{"compound": "monoclinic HfO2", "space_group": "P21/c", "system": "Sn on Hf's site next to interstitial H, charge -1, atom: Hf with 7 O at 2.06 to 2.31 Å and 1 H at 2.08 Å, 2.1 Å from the defect", "method": "PBEsol ΔSCF on r2SCAN geometries", "remark": "such values missed their lab check, which had only other elements; the frozen core may make Hf's shifts 10 to 20% too large", "core-level Hf 4f binding-energy shift (relative to the perfect crystal) [eV]": -0.46}
{"compound": "zircon-type hafnium orthosilicate", "system": "B_Si center, charge -1, atom: Hf with 8 O at 2.11 to 2.38 Å, 2.8 Å from the defect", "method": "PBEsol ΔSCF on r2SCAN geometries", "remark": "such values missed their lab check, which had only other elements; the frozen core may make Hf's shifts 10 to 20% too large", "core-level Hf 4f binding-energy shift (relative to the perfect crystal) [eV]": -0.48}